cubic RuFeNiAl (F-43m) was studied in PET-OMat-S (machine-learned potential), where its formation energy equals -0.30 eV per atom. tetragonal Ir5Ge2Si3 (P4/mmm) was studied in SevenNet-0 (machine-learned potential), where its formation energy equals -0.39 eV per atom. Within PBE+D3(BJ), trigonal InGa3S4 (P3m1) is found to have a formation energy of -0.68 eV per atom. Within PET-MAD-S 1.6 (machine-learned potential), trigonal InGaAl2N4 (P3m1) is found to have a formation energy of -0.94 eV per atom. monoclinic MgCdGe2O4 (Pm) was studied in GGA-PBEsol (remark: doubtful: it includes the strain energy of another functional's geometry), where its formation energy equals -1.39 eV per atom. Within GGA-PBEsol, tetragonal Bi2CrCoO6 (P4mm) is found to have a formation energy of -1.34 eV per atom. GaIn2N3 (P3m1) was studied in GGA-PBE, where its formation energy equals 0.00 eV per atom. tetragonal Sr2TiPbO6 (P4/mmm) was studied in GGA-PBEsol, where its formation energy equals -2.45 eV per atom. Ba2CuMoSe6 (I4/m) was studied in GGA-PBEsol, where its formation energy equals -0.88 eV per atom. WC-type niobium nitride was studied in GGA-PBE, where its formation energy equals -1.14 eV per atom. As measured, NbN (phase not stated) has a formation enthalpy of -235.1 kJ/mol, or -1.218 eV/atom (298 K). Within GGA-PBEsol, orthorhombic lutetium niobate (Cmmm) is found to have a formation energy of -3.09 eV per atom. GaN (P63/mmc) was studied in PET-OMat-S (machine-learned potential), where its formation energy equals 0.09 eV per atom. In the lab, GaN (P63mc) shows a formation enthalpy of -37.7 kcal/mol (N2 equilibrium pressure). monoclinic Ni8GeSi3 (Pm) was studied in r²SCAN (remark: doubtful: it includes the strain energy of another functional's geometry), where its formation energy equals -0.46 eV per atom. Within PBE+D4, cubic potassium thioantimonate (I-43m) is found to have a formation energy of -0.93 eV per atom. Within PET-OMAD-S (machine-learned potential), orthorhombic PbGeSTe (Pmmn) is found to have a formation energy of -0.30 eV per atom. L12 AuCu3 (Pm-3m) was studied in r²SCAN, where its formation energy equals -0.05 eV per atom. In the lab, it shows a formation enthalpy of -26.8 kJ/mol (L12). monoclinic Pb3CGe2 (Cm) was studied in GGA-PBE (remark: doubtful: it includes the strain energy of another functional's geometry), where its formation energy equals 0.74 eV per atom. rhombohedral copper scandium oxide (R3m) was studied in GGA-PBE, where its formation energy equals -2.06 eV per atom. Within SevenNet-l3i5 (machine-learned potential), hexagonal Mg2SSe (P63mc) is found to have a formation energy of -1.32 eV per atom. Within PET-OMat-S (machine-learned potential), monoclinic K2Hg3Pb2S8 (C2) is found to have a formation energy of -0.38 eV per atom. orthorhombic HfVNbN3 (Imm2) was studied in GGA-PBEsol, where its formation energy equals -1.45 eV per atom. trigonal InGa7Se8 (P3m1) was studied in PBE+D3(BJ), where its formation energy equals -0.55 eV per atom. YScGaN3 (P3m1) was studied in GGA-PBEsol (remark: doubtful: it includes the strain energy of another functional's geometry), where its formation energy equals -1.31 eV per atom. Fe5O2F8 (P21) was studied in PBE+U, where its formation energy equals -2.37 eV per atom.